First-principles data

gallium phosphide GaP, Si–vacancy complex (Si_Ga–V_Ga), charge 0, Cs symmetry, local vibrational mode: the 4th highest of 4, mostly of atoms other than the defect's Si, in a phonon gap / r2SCAN meta-GGA (remark: its lab check passed, but had no case like this; the ground state's spin is unsure; a nearby empty level may soften the modes too much) / isotopic shift Δν in the harmonic approximation (³⁰Si relative to ²⁸Si at the Si atom of the defect) -0.7 1/cm
bare Pd(111), ordered monolayer of the phosphonic acid C10H6F17O3P (R-PO(OH)2 → RPO3H* + ½ H2, R = 1H,1H,2H,2H-perfluorodecyl), 2.54 molecules per nm², 1 per cell / rev-vdW-DF2 (remark: this kind of calculation missed its lab check; r2SCAN+rVV10's magnetism here may be an artefact; such tilts were far too large; without spin, though the layer may be magnetic) / inclination of the molecular tails to the surface normal 54 °
gas-phase dissociative electron attachment e⁻ + GaMe(Me-amd) → Ga(Me-amd) + CH3⁻, Me-amd: N,N'-dimethylacetamidinato / CCSD(T)//ωB97X-D3(BJ) (remark: not checked against measurements) / thermodynamic energy threshold E_thr at 0 K 1.24 eV
non-crystalline In-Zn oxide of metal composition In:Zn = 5:1, O atom (neighbours In at 2.11 Å (which has 5 O), In at 2.14 Å (5 O), In at 2.20 Å (5 O); 3.22 Å from the defect) at an O vacancy (charge +2; the missing O was bonded to 3 In; nearest metals In at 2.3 Å, In at 2.5 Å, In at 3.0 Å, In at 3.6 Å and In at 3.7 Å), 1 eV broadening, energy scale calibrated to ZnO's measured peak / r2SCAN with a full core hole (remark: such values missed their lab check; a learned potential made the glass; includes a lasting rearrangement of the glass) / oxygen K-edge photoabsorption onset (defined by σ reaching 0.25 Mb) 530.92 eV / spectral centroid Ec of the oxygen K-edge absorption in the range 528 to 548 eV 538.04 eV / location of the 1st of 5 maxima in the O K-edge absorption cross-section 532.0 eV / absorption peak position E_peak at the O K edge (peak 2 of 5) 533.5 eV / position of the 3rd of 5 oxygen K-edge X-ray absorption peaks 535.5 eV / energy position of peak 4 of 5 in the O K-edge X-ray absorption near-edge structure 537.1 eV
gas-phase ion-pair formation e⁻ + YPhCl2 → YPhCl⁺ + Cl⁻ + e⁻ / B2GP-PLYP-D3(BJ)//ωB97X-D3(BJ) (remark: not checked against measurements) / thermodynamic energy threshold E_thr at 0 K 7.66 eV
Si in Fd-3m, interstitial Ge at the perfect 60° dislocation, Burgers vector 1/2⟨110⟩, line along ⟨110⟩, glide plane (111), core structure: glide set, with a 5/7 ring and its core atoms paired along the line, one defect per 15.4 Å of line / r2SCAN meta-GGA (remark: this method missed its lab check; the clean dislocation would itself be charged) / Eb to the dislocation (Eb > 0 attractive), EF at midgap, q_core = 0, q_bulk = +2 2.46 eV
single Co adatom on Ru(0001) with 0.25 ML Cu substituted into the top layer / r2SCAN+rVV10 (remark: this method missed its lab check on metal adatoms; the slab's magnetism may be an artefact; the added element's arrangement is assumed) / adsorption energy referenced to the isolated gas-phase atom (negative if bound) -4.038 eV
fluorinated m-HfO2(-111) (18.3 F nm⁻²) after 4.6 nm⁻² O → 2 F exchanges, one impact of a neutral 50 eV Ar atom, incident along the normal, on a line that passes 0.85 Å from F 2.1 Å below the top and 1.61 Å from Hf 2.9 Å below the top, slab at 0 K, depths below the host's highest atom, negative above it / r2SCAN molecular dynamics (remark: one trajectory, not a mean) / potential energy change at 0.8 fs -0.03 eV / potential energy change at 5 fs -0.04 eV / potential energy change at 9.2 fs -0.03 eV / potential energy change at 13.4 fs 0.16 eV / potential energy change at 17.6 fs 1.27 eV / potential energy change at 21.9 fs 6.45 eV
4H-SiC, N–O complex (N_C–O_C), on the hexagonal site of C and the quasi-cubic site of C, net spin 1 μB at charge 0 and 0 μB at charge -1, in a metastable form at charge 0 / r2SCAN meta-GGA (remark: one charge is never the lowest (negative U); it has rearranged away from the named sites; from an extrapolated curve; such values missed their lab check) / Franck–Condon relaxation energy in charge state -1 after a vertical transition from charge state 0 1.02 eV
wurtzite GaN in P63mc, Cd on Ga's site next to interstitial Ga, in its lowest form at each charge / DD-r2SCAN (remark: not checked against measurements) / lowest principal value of the defect elastic dipole, q = +2, Fermi energy at the valence-band maximum (expansion positive) 25.6 eV / intermediate principal component of the defect elastic dipole in charge state +2, Fermi energy at the valence-band maximum, positive for a defect that expands the host 26.7 eV / largest elastic dipole eigenvalue at charge +2, Fermi energy at the valence-band maximum (positive if the lattice expands) 28.9 eV
4H-SiC (P63mc) with a substitutional Tl concentration of 3.0×10²¹/cm³ (6.25% of C lattice sites), periodic array of neutral dopants, site beside 4 Si (hexagonal), at the undoped r2SCAN lattice, site symmetry 3m, no spin-orbit coupling / TASK on r2SCAN geometries (remark: not checked against measurements; the structure may be peculiar to so small a cell; another form is close in energy, and other methods may prefer it; the conduction band edge is ill-defined) / energy shift on doping of the lowest component of the split conduction band minimum -3.104 eV / unfolded spectral weight of the lowest component of the split conduction band minimum 9 % / doping-induced shift of the second-lowest level of the split conduction band edge -0.059 eV / spectral weight of the second-lowest sublevel of the split CBM 13 % / change in energy on doping of the third-lowest component of the split conduction band edge 0.320 eV / w3 of the split conduction band minimum 44 %
α-quartz SiO2(10-10) with 7.6 vicinal silanols per nm², after adsorbing 6.1 HCl per nm², removal of one surface atom as H2O(g), 1.31 nm² cell / rev-vdW-DF2//r2SCAN+rVV10 (remark: not checked against measurements; an upper bound) / lowest removal energy found among the sites, with any ligands supplied by the surface 0.92 eV
ordered Hf0.5Zr0.5O2 in P21, Zr-site Rh (Rh_Zr), an ordered alloy / HSE06 hybrid DFT / full width at half maximum of the emission band at 300 K for hole capture at charge -2 0.74 eV
c-In2O3, Mg–vacancy complex (Mg_In–V_O), on the In site with 6 O neighbours at a mean 2.19 Å, net spin 1 μB at charge +2 and 0 μB at charge +1, in a metastable form at charge +1 / DD-r2SCAN (remark: such barriers missed their lab check, and real ones can be far lower) / classical thermal barrier for electron capture from the 1D configuration-coordinate model, starting charge state +2 0.31 eV
niobium silicide NbSi2 in P6222, vacancy-mediated migration of W, on Nb's site, paired with a vacancy of Nb / RPBE on r2SCAN geometries (remark: not checked against measurements) / vacancy–solute binding energy, positive for attraction 0.20 eV
reaction Rh(acac)3(g) + SiHCl3(g) + 5/2 H2(g) → RhSi(s) + 3 CH3CCH(g) + 3 CH2CO(g) + 3 HCl(g) + 3 H2O(g), acac: acetylacetonate / r2SCAN+rVV10//rev-vdW-DF2 (remark: this method missed its lab check, putting depositions too far uphill) / reaction energy without zero-point or thermal corrections 10.82 eV / ΔG at 200 °C with each gas at 1 bar 4.06 eV / ΔG at 300 °C with each gas at 1 bar 2.76 eV / ΔG at 400 °C with each gas at 1 bar 1.47 eV
clean Mo(110), band of the rock of CH3 bonded to Si (mixed with the rock of CH3 bonded to Mo and Si; the higher in wavenumber of 2 such; one mode per cell) at the reacting site after the step SiHMe3 → SiMe3* + H*, 1.1 nm² cell / DFT (PBEsol) (remark: such values missed their lab check in r2SCAN+rVV10; the product may have lower forms) / harmonic vibrational frequency 791 1/cm
substrate-free film of 6 cation layers cut parallel to (001) from crystalline TiO2 of the α-PbO2 structure type (Pbcn), indexed on a 4.5 × 5.5 × 4.9 Å cell, 2×1 cell, with 3 H2O taken up on each face per 50 Å² cell / r2SCAN+rVV10 (remark: not checked against measurements) / bond length averaged over cation layer 1 as counted from each of the two surfaces 1.925 Å / bond length averaged over cation layer 2 as counted from each of the two surfaces 1.938 Å / bond length averaged over cation layer 3 as counted from each of the two surfaces 1.940 Å
amorphous InGaZnO4 with 6.9 OH per nm², band of the bend of OH bonded to Ga and In (mixed with the Al-O stretch of O bonded to Al and two Zn; the 3rd highest in wavenumber of 3 such; one mode per cell) at the reacting site after the step O-H* + O-AlCl2* → (O)2AlCl* + HCl (earlier: AlCl3 monomer binds at O-H and loses Cl as HCl), 1.2 nm² cell / r2SCAN+rVV10 (remark: one small patch, and a learned potential made the glass; other bonds also changed, which the equation doesn't show; the product may have lower forms) / contribution of the assigned motion to the band 30 %
non-crystalline Ga-Zn oxide of metal composition Ga:Zn = 1:2, Zn atom (bonded to 5 O; 3.88 Å from the defect) at an O vacancy holding two H (charge 0; as two H on metals; the missing O was bonded to 2 Ga and 1 Zn; nearest metals Zn at 1.7 Å, Ga at 2.3 Å, Ga at 2.3 Å, Zn at 3.4 Å and Ga at 3.4 Å) / r2SCAN meta-GGA (remark: such values missed their lab check; a learned potential made the glass; the sign means little, as η is near 1) / nuclear quadrupole coupling constant C_Q of ⁶⁷Zn 19.2 MHz / asymmetry parameter of the nuclear quadrupole interaction 0.93
cubic Sc2O3 in Ia-3, F on O's site next to a vacancy of O, charge +1, atom: Sc with 4 O at 2.03 to 2.15 Å and 1 F at 2.27 Å, 2.0 Å from the defect / r2SCAN meta-GGA (remark: leaves out electrons in basins with no nucleus) / QTAIM atomic charge of Sc in the ground state 1.79 e / change in Sc Bader charge relative to the perfect crystal -0.28 e
HCO adsorbed on η2-CuAl(001) terminated by Al and Cu (axes b < c < a) / optB88-vdW//rev-vdW-DF2 (remark: the same calculation in rev-vdW-DF2 missed its lab check) / formation energy relative to CH4(g), H2O(g) and H2(g) 0.87 eV
monoclinic ZrO2, Ga–N complex (Ga_Zr–N_O), charge +4, at a 3-fold site of O, C1 symmetry / HSE06 at r2SCAN's lattice (remark: the structure may be metastable in r2SCAN) / interatomic distance d_N–O from the defect N, averaged over 2 adjacent O atoms 1.229 Å
atomic F adsorbed on Ir(111) precovered with 3.9 N per nm², 1.03 nm² cell / r2SCAN+rVV10//rev-vdW-DF2 (remark: the same calculation in rev-vdW-DF2 missed its lab check on clean surfaces) / adsorption energy (negative values indicate binding) -3.51 eV / ΔΔE_ads vs. clean surface (positive = weaker binding) 0.00 eV
beta-Si3N4 in P63/m, C–Hf complex (C_Si–Hf_Si), charge -3, spin 1/2, about C1 symmetry, nucleus: Si with 4 N at 1.69 to 1.75 Å, 4.06 Å from the atom with the most spin / r2SCAN on HSE06 geometries (remark: the isotropic part lacks core polarization) / ²⁹Si isotropic hyperfine coupling constant -22.2 MHz / axial spin-dipolar term b of the ²⁹Si A-tensor (A∥ = a_iso + 2b) -1.36 MHz
(CH3)3CNH2 adsorbed on Rh(111) precovered with 7.9 CO per nm², 1.01 nm² cell / rev-vdW-DF2 (remark: this method missed its lab check on clean surfaces) / adsorption energy (negative values indicate binding) -1.74 eV / ΔΔE_ads vs. clean surface (positive = weaker binding) -0.30 eV
non-crystalline In-Zn oxide of metal composition In:Zn = 2:1, Zn atom (bonded to 4 O; 3.92 Å from the defect) at interstitial H (charge -1; as H on metal; nearest metals Zn at 1.7 Å, In at 2.1 Å, In at 2.2 Å, In at 3.0 Å and In at 3.0 Å) / r2SCAN meta-GGA (remark: such values missed their lab check; a learned potential made the glass; usually not the lowest form at this charge) / nuclear quadrupole coupling constant C_Q of ⁶⁷Zn 22.4 MHz / asymmetry parameter of the nuclear quadrupole interaction 0.77
hafnium boride HfB2 in P6/mmm, Re interstitial (Re_i) / r2SCAN meta-GGA (remark: not checked against measurements; may not be converged with the cell's size; it pushes an atom of B off its site) / E_sol(Re) vs. bulk Re 12.01 eV
clean TiN(100) surface, one impact of a neutral 25 eV Ar atom, incident along the normal, on a line that passes 1.08 Å from N at the top and 1.12 Å from Ti 0.2 Å below the top, slab at 0 K, depths below the host's highest atom, negative above it / r2SCAN molecular dynamics (remark: one trajectory, not a mean) / kinetic energy of the substrate at t = 199.2 fs 7.60 eV / kinetic energy of the substrate at t = 282.6 fs 7.54 eV
wurtzite ZnS with Cd on 50% of the cation sites, stress-free, one quasi-random Zn24Cd24S48 cell, single domain / r2SCAN+rVV10 (remark: not checked against measurements; uncertain, as one strain is very soft) / piezoelectric coefficient d33 5.9 pm/V / piezoelectric coefficient d31 -3.2 pm/V / piezoelectric coefficient d15 -9.4 pm/V
(V_O + F) near the interface of polar-oriented GaN with overlying SiO2, 1.4 Å into the amorphous SiO2 from interface 2, the N face, (000-1), of GaN against SiO2 / HSE06 hybrid DFT (remark: one site in one model; includes a wider rearrangement of the stack; not checked against measurements) / Eb (>0 bound) vs. interstitial F at 4.2 Å in a-SiO2, EF = E_VBM(GaN) 1.73 eV / F passivation (binding) energy vs. interstitial F at 4.2 Å depth in amorphous SiO2, EF − EV = Eg/2 in GaN, positive if bound 1.73 eV
Pb2ZrTiO6 in R3m, Ag on Ti's site / HSE06 hybrid DFT / dNN(Ag–O) at q = 0 1.99 Å / Ag displacement from the ideal lattice site, charge state 0 0.15 Å / dNN(Ag–O) at q = -1 2.11 Å / Ag displacement from the ideal lattice site, charge state -1 0.11 Å / dNN(Ag–O) at q = -2 2.11 Å / Ag displacement from the ideal lattice site, charge state -2 0.05 Å